Calculated properties

the (010) TlF$_{3}$ surface (Pnma, no. 62) (10.6 Å film) was studied in HSE06, where its mean NN distance equals 2.173 Å, its extent of the slab's atomic coordinates along the surface normal equals 9.628 Å and its shortest nearest-neighbor distance equals 2.119 Å.